Q: What does HSE06 on r2SCAN geometries give for an O atom (bonded to 2 In, 1 Ga and 1 Zn; 3.85 Å from the defect) at an O vacancy holding one H (charge -1; as H on metal; the missing O was bonded to 4 In; nearest metals In at 1.5 Å, In at 2.1 Å, In at 2.2 Å, In at 2.5 Å and Zn at 3.7 Å) in amorphous multicomponent oxide with In, Ga and Zn cations in a mole ratio of 5:1:6 (remark: such values missed their lab check; a learned potential made the glass; it may ionize in a larger cell; metals trap two of the electrons, and in HSE06 such forms are almost never as stable as charge +1)?
A: The quadrupole coupling C_Q of ¹⁷O is -2.98 MHz.

Q: What does DFT (r2SCAN) give for an In atom (bonded to 5 O; 3.16 Å from the defect) at an O vacancy holding one H (charge -1; as H on metal; the missing O was bonded to 4 In; nearest metals In at 2.0 Å, In at 2.5 Å, In at 2.5 Å, Ga at 2.7 Å and In at 3.2 Å) in amorphous In-Ga-Zn oxide (In:Ga:Zn = 10:1:1) (remark: not checked against measurements; a learned potential made the glass; it may ionize in a larger cell; metals trap two of the electrons, and in HSE06 such forms are almost never as stable as charge +1; includes a lasting rearrangement of the glass; without the cell's charged background, about 0.2 eV higher per unit of positive charge; with the core hole its sign may differ)?
A: The initial-state In 1s binding-energy shift (relative to its element's mean in the defect-free film) is 0.34 eV and the initial-state In 1s binding-energy shift (relative to the same atom without the defect) is 0.15 eV.

Q: What does rev-vdW-DF2 give for the reaction Rh(hfac)(CO)2* + O* → Rh(hfac)(CO)* + CO2* on Rh(211) precovered with 5.6 O per nm² (1.78 nm² cell, hfac: hexafluoroacetylacetonate) (remark: this method missed its lab check on clean surfaces' barriers; the barrier may be too high, as the path starts above the reactants' lowest state; the clean surface's value is doubtful; the barrier may be too low, as DFT didn't follow the whole path; it binds differently on the clean surface; the clean surface's cell may differ in width)?
A: The energy of the transition state less that on the clean surface, both relative to the gas is 2.64 eV.

Task: estimate the rev-vdW-DF2 result for SiH3CH3 on Si-terminated tetragonal WSi2(112) with 9.6 CO nm⁻² preadsorbed (1.24 nm² surface supercell) (remark: the surface itself rearranges; the layer rearranges into a lower form than its reference; the layer has a lower arrangement that the search missed; the search may have missed a lower arrangement of the layer; may include a further rebuilding of the surface; the layer is metastable).
Answer: net Bader charge on the adsorbate 0.09 e, work function change on adsorption -0.40 eV and highest harmonic wavenumber of the adsorbate 3055 cm-1

Task: estimate the r2SCAN on HSE06 geometries result for the complex formed by a W substitutional on In and a N substitutional on O in ZnGaInO4 (space group P2/m, No. 10) (Ga and Zn ordered in rows, charge +1, spin 1/2, on the In site with 6 O at a mean 2.19 Å and the O site with 1 Ga and 3 In at a mean 2.15 Å, about Cs symmetry, nucleus: O with 1 Ga at 1.96 Å and 3 In at 2.18 to 2.22 Å, 4.09 Å from the atom with the most spin, mean of 2 alike) (remark: sensitive to the k-mesh).
Answer: quadrupole coupling eQVzz/h of ¹⁷O -1.48 MHz and net spin on the atom (in its Voronoi cell) 0.009 electrons

Q: What does PBEsol ΔSCF on r2SCAN+rVV10 geometries give for a surface O atom (bonded to H and Hf, and to B of the adsorbate; 0.1 Å above the adsorbate-free surface's top heavy atom) beside intact adsorbed BMe3 on OH-terminated m-HfO2(-111) (terminal OH: 2.3 nm⁻², bridging OH: 2.3 nm⁻²) (0.76 nm⁻² coverage) (remark: its lab check passed, but had no case like this)?
A: The core-level O 1s binding energy (from the vacuum level of the adsorbate-free surface, calibrated to one measured line) is 536.86 eV and the core-level O 1s binding-energy shift (relative to the substrate's own line) is 1.51 eV.

Task: estimate the r2SCAN with half a core hole result for an O atom (of a hydroxyl; neighbours Zn at 1.98 Å (which has 4 O), In at 2.10 Å (5 O); H at 0.973 Å; 0.97 Å from the defect) at interstitial H (charge +1; as a hydroxyl; nearest metals Zn at 2.4 Å, In at 2.6 Å, In at 2.7 Å, In at 2.8 Å and In at 3.4 Å) in amorphous multicomponent oxide with In, Ga and Zn cations in a mole ratio of 3:1:1 (1 eV line broadening, absolute energy scale set by the measured peak of ZnO) (remark: not checked against measurements; a learned potential made the glass).
Answer: peak cross-section of the O K-edge absorption (the only peak) 1.38 Mb

Task: estimate the RPBE//r2SCAN+rVV10 result for the etch step (*Si)2SiBr2 → the surface without it + SiBr2(g) (SiBr2 leaving; once the site has reacted with 1 Br2) on dimer-reconstructed Si(100)-(2×1) surface with each dimer atom capped by one Br (surface unit cell of 1.18 nm²) (remark: r2SCAN+rVV10 missed its lab check on desorption; includes the strain of a crowded layer; one ligand starts as a bridge to another atom; other bonds change too).
Answer: desorption energy of the gaseous product -0.20 eV

Q: What does r2SCAN+rVV10 give for a free-standing (100) film of 6 cation layers cut from body-centred tetragonal (P42/mnm) AlN (indexed on a 5.3 × 5.3 × 3.1 Å cell, 2×1 cell, with 2 HF taken up on each face per 33 Å² cell) (remark: not checked against measurements)?
A: The mean cation Bader charge in cation layer 1 (counted from the surface, mean of both faces) is 2.43 e, the mean cation Bader charge in cation layer 2 (counted from the surface, mean of both faces) is 2.42 e and the mean cation Bader charge in cation layer 3 (counted from the surface, mean of both faces) is 2.42 e.

Q: What does TASK give for an O vacancy whose neighbors include 2 N in place of 2 O, near the interface of a-Al2O3 on a-InGa3Zn2O8 (0.7 angstroms inside the Al2O3 (amorphous) from interface 1) (remark: one site in one model; one charge is only metastable; the glass itself may hold the carrier; the defect moves or rebonds away from this site; includes a wider rearrangement of the stack; an unsure charge correction; a broken-symmetry spin state; the same calculation in HSE06 missed its lab check)?
A: The transition level above valence band of amorphous InGa3Zn2O8 (+5/+4) is -0.51 eV.

Q: What does ωB97M-V//ωB97X-D3(BJ) give for gaseous TeH(NHtBu) (name: (tert-butylamido)hydridotellurium)?
A: The Te 5p share of the extra electron's orbital in the fragmented anion is 97 % and the root-mean-square radius of the extra electron's orbital in the fragmented anion is 1.8 Å.

Task: estimate the hybrid DFT (HSE06) result for Nb on Al's site in InAlP2 (space group P-4m2).
Answer: distance from the Nb atom to its nearest neighbour, P (charge -1) 2.49 Å and displacement of the Nb atom from the lattice site (charge -1) 0.12 Å